Computed values

Q: What does r2SCAN give for ilmenite-type ZnGeO3 (biaxial ε∥ = -0.75%, (11-20) plane)?
A: The atomic volume is 10 Å³ per atom.